Simulation summary

Formula, Space group, System, Method, Remark, Result
hexagonal SiC, "P63mc, no. 186", "lithium interstitial at the 30-degree Si-core basal-plane Shockley partial, 4H polytype, Burgers vector 1/3⟨1-100⟩, line along ⟨11-20⟩, glide plane (0001), core structure: glide set, with its core atoms paired along the line, one defect per 12.3 Å of line", DFT (r2SCAN), this method missed its lab check in Si, binding energy to the dislocation (positive = attractive) at a Fermi level 0.44 eV above the VBM 0.86 eV; binding energy to the dislocation (positive = attractive) at a Fermi level 2.44 eV above the VBM 0.86 eV
cubic Si, "Fd-3m, no. 227", "Ru_i at the 90° Shockley partial, Burgers vector 1/6⟨112⟩, line along ⟨110⟩, glide plane (111), core structure: glide set, with the double-period reconstruction, one defect per 15.4 Å of line", HSE06 on r2SCAN geometries, the same calculation in r2SCAN missed its lab check, binding energy to the dislocation (positive = attractive) at a Fermi level 0.09 eV above the VBM 0.68 eV; binding energy to the dislocation (positive = attractive) at a Fermi level 0.97 eV above the VBM 0.68 eV